DFT results

Within r²SCAN, Sc9Tl2B16 (P-6m2) is found to have a density of 5.24 g/cm³, an energy above competing phases of 29 meV/atom, a cohesive energy of 5.97 eV/atom and a states at Fermi level of 0.38 per eV per atom.
Within HSE06 (on a learned potential's structures, which DFT didn't relax again where its forces were small, with any size correction from that potential's own relaxations, and in HSE06's lattice), Sc$_{4}$Zr$_{3}$O$_{12}$ (R-3) is found to have a migration barrier for interstitial Cu along the easiest path, by HSE06 of 1.64 eV.
Within r²SCAN, PdAl5F18 (P-1) is found to have a shear modulus of 57 GPa and a Young's modulus of 124 GPa.
Nb5VC3 (P31m) was studied in r²SCAN, where its shear modulus equals 102 GPa and its Young's modulus equals 266 GPa.
Within r²SCAN, a neutral O vacancy defect in pyrochlore Y$_{2}$Os$_{2}$O$_{7}$ (O-rich growth conditions) is found to have a formation energy of 4.16 eV.
SnB$_{4}$O$_{7}$ (Pmn2$_{1}$) was studied in r²SCAN, where its formation energy equals -2.37 eV/atom.
Fe$_{3}$Co (P4/mmm) was studied in r²SCAN, where its largest atomic moment equals 2.90 μB, its magnetisation equals 2.50 T and its size of the spin polarisation at Fermi level equals 22 %. In the lab, Fe3Co (phase not stated) shows a saturation magnetisation of 2.504 T (298 K).
Y$_{3}$Ir$_{12}$Si$_{8}$ (P6/mmm) was studied in a learned potential, on a structure that the potential relaxed and DFT didn't, where its volume by a learned potential, on a structure that it relaxed and DFT didn't equals 16.56 Å³ per atom, its formation energy by a learned potential, on a structure that it relaxed and DFT didn't equals -0.713 eV per atom and its energy above rivals by a learned potential, on a structure that it relaxed and DFT didn't equals 231 meV per atom.
Al$_{8}$Cr$_{7}$Se$_{20}$ (R3m) was studied in r²SCAN+rVV10, where its volume equals 22.6 Å³/atom.
Within r²SCAN+rVV10, the (11-1) surface of Tl$_{6}$HgMoP$_{8}$O$_{16}$F$_{16}$ (C2/m) (remark: perhaps lowered by a distortion) is found to have a surface energy of 0.21 J/m2.
The (001) surface of Zn$_{10}$InGa$_{3}$O$_{16}$ (P2/m) was studied in r²SCAN, where its surface energy equals 0.32 J/m2.
Within r²SCAN, ordered VSe$_{0.75}$S$_{0.25}$ (P-6m2) is found to have a shear modulus of 56 GPa and a Young's modulus of 139 GPa.
Na$_{2}$Li$_{7}$Mg$_{3}$Au$_{6}$In$_{3}$Sn$_{3}$ (P3m1) was studied in r²SCAN+rVV10, where its shear modulus equals 29 GPa and its Young's modulus equals 74 GPa.
Within r²SCAN+rVV10, Sc$_{2}$Zr$_{3}$Te$_{6}$ (P-3m1) is found to have a shear modulus of 36 GPa and a Young's modulus of 91 GPa.
Within r²SCAN, Ba$_{13}$W$_{10}$O$_{39}$ (R-3m) is found to have a magnetic moment of 0.00 μB/atom.
Within r²SCAN, ThSn2O4 (I4/mmm) is found to have a volume of 16.9 Å³/atom.
Zr$_{8}$Ge$_{8}$Sb$_{2}$AsTe$_{5}$ (Cmm2) was studied in GGA-PBEsol, where its density equals 7.62 g/cm³, its energy above competing phases equals 1 meV/atom and its states at Fermi level equals 0.24 per eV per atom.
Within r²SCAN, PtTi$_{7}$O$_{16}$ (P-42m) is found to have a volume of 11.5 Å³/atom.
Within G₀W₀@r²SCAN, before the exciton, orthorhombic LaScO3 (Pnma) is found to have a computed band gap by G0W0, before the exciton of 6.99 eV.
GaAlO$_{3}$ (R-3) was studied in HSE06, where its volume equals 9.0 Å³/atom.
Within r²SCAN, Cd$_{2}$NbSbO$_{7}$ (Imma) is found to have a density of 6.58 g/cm³, an energy above competing phases of 20 meV/atom and a cohesive energy of 4.73 eV/atom.
CsAsF$_{6}$ (R-3) was studied in G0W0 with spin-orbit coupling, where its computed band gap equals 11.25 eV.
Within r²SCAN+rVV10, Sr2Ga2Se5 (Pbca) is found to have a bulk modulus of 40 GPa.
Y$_{13}$C$_{62}$ (P-1) was studied in GGA-PBEsol, where its formation energy equals -0.13 eV/atom.
Sc5Hf2Ta3Os10 (I4/mmm) was studied in GGA-PBEsol, where its formation energy equals -0.52 eV/atom.
Within r²SCAN+rVV10, BeHgTe2 (I-42d) is found to have a volume of 27.8 Å³/atom.
RaGe3 (R-3m) was studied in r²SCAN+rVV10, where its formation energy equals -0.33 eV/atom.
Within r²SCAN, Au$_{2}$Ti$_{4}$N$_{3}$ (R-3m) is found to have a magnetic moment of 0.00 μB/atom.
A H interstitial defect in Mg$_{2}$Ti$_{6}$C$_{7}$ (Fm-3m) was studied in r²SCAN, where its binding energy of one added H atom equals 1.12 eV, its volume that one added H atom takes up equals -0.3 Å³ and its change of the cell's net moment with one H atom added equals 0.01 μB.
WONF (Pnma) was studied in r²SCAN+rVV10, where its volume equals 12.9 Å³/atom.
Within r²SCAN, the (001) surface of Cr$_{3}$Nb$_{9}$S$_{16}$ (C2/m) is found to have a surface energy of 0.76 J/m2.
The (01-12) surface of MnHf(BO$_{3}$)$_{2}$ (R-3) (on: cation) was studied in r²SCAN+U, where its adsorption energy of H2O on a metal or metalloid ion equals -0.83 eV, its adsorption energy of NH3 on a metal or metalloid ion equals -0.97 eV and its adsorption energy of H2O on a metal or metalloid ion less that of NH3 equals 0.14 eV.